DFT results

Task: estimate the DFT-HSE06 result for LiIn2SbTe2 in I-4m2 (+1.5% biaxial strain in the (110) plane, other dimensions held).
Answer: mean distance to the nearest neighbour 2.818 Å, shortest distance from Li to its first shell of neighbours 2.804 Å and longest distance from Li to its first shell of neighbours 2.804 Å